{"formula": "hexagonal BN", "case": "aluminum incorporated on the boron sublattice neighboring carbon incorporated on the nitrogen sublattice", "xc": "HSE06", "remark": "shallow levels aren't counted", "q_max (most positive stable charge) [e]": 1, "lowest stable charge state q_min [e]": -1}
{"formula": "AlSnSbO₆", "sg": "P-31c, no. 163", "case": "aluminum monovacancy", "xc": "r2SCAN with HSE06 band edges", "remark": "further charges may be stable", "transition level ε(2+/+) measured from the VBM [eV]": 0.60, "transition level ε(2+/+) measured down from the CBM [eV]": 2.97, "transition level ε(+/0) measured from the VBM [eV]": 1.33, "transition level ε(+/0) measured down from the CBM [eV]": 2.23, "transition level ε(0/-) measured from the VBM [eV]": 1.64, "transition level ε(0/-) measured down from the CBM [eV]": 1.92}
{"formula": "GaIrO₄", "sg": "I4₁md, no. 109", "xc": "r²SCAN", "DOS at EF with SOC [per eV per atom]": 0.24}
{"formula": "θ-Al₂O₃", "sg": "C2/m, no. 12", "case": "hydrogen at an interstitial site neighboring hydrogen at an interstitial site", "xc": "HSE06", "remark": "shallow levels aren't counted", "q_max (most positive stable charge) [e]": 2, "lowest stable charge state q_min [e]": -2}
{"formula": "CuMg₂InS₄", "sg": "I-42m, no. 121", "case": "nitrogen incorporated on the sulfur sublattice", "xc": "HSE06", "remark": "further charges may be stable", "transition level ε(0/-) measured from the VBM [eV]": 0.84, "transition level ε(0/-) measured down from the CBM [eV]": 1.57}
{"formula": "Hf₂Ge₀.₅Ga₀.₅", "sg": "I4/mcm, no. 140", "case": "random substitutional alloy", "xc": "r²SCAN", "heat of formation [eV atom⁻¹]": -0.60}
{"formula": "Cd₃ZnSe₄", "sg": "P-43m, no. 215", "case": "electron self-trapping", "xc": "r2SCAN+rVV10", "remark": "no self-trapped carrier was found", "polaron binding energy [eV]": 0.00}
{"formula": "FeSb₂ (110)", "sg": "Pnnm, no. 58", "case": "terminated by Sb over Sb and 2 Fe", "xc": "r²SCAN", "mean tensile surface stress (τ11 + τ22)/2 [N/m]": 1.6}
{"formula": "antifluorite Na₂S", "case": "cerium incorporated on the sodium sublattice", "xc": "r2SCAN with HSE06 band edges", "remark": "further charges may be stable", "number of unpaired electrons in the +2 charge state": 1, "number of unpaired electrons in the +1 charge state": 2}
{"formula": "CuGa3As2Se2", "sg": "P-4m2", "case": "Cu on Ga's site, site 1d at 0 0 0.5", "xc": "HSE06", "remark": "further charges may be stable", "transition level ε(0/-) measured from the VBM [eV]": 0.05, "transition level ε(0/-) measured down from the CBM [eV]": 0.92, "transition level ε(-/2-) measured from the VBM [eV]": 0.20, "transition level ε(-/2-) measured down from the CBM [eV]": 0.77}
{"formula": "Ba₃V₂O₇", "sg": "I4/mmm, no. 139", "case": "barium vacancy hopping, ion charge: 2, path: the easiest that leads in all three directions", "xc": "r2SCAN+U on a learned potential's paths", "activation energy for migration in all three dimensions [eV]": 4.15}
{"formula": "pyrite-type MgTe₂", "case": "selenium incorporated on the tellurium sublattice", "xc": "HSE06", "transition level ε(0/-) measured from the VBM [eV]": 1.62, "transition level ε(0/-) measured down from the CBM [eV]": 0.20, "transition level ε(-/2-) measured from the VBM [eV]": 1.76, "transition level ε(-/2-) measured down from the CBM [eV]": 0.06}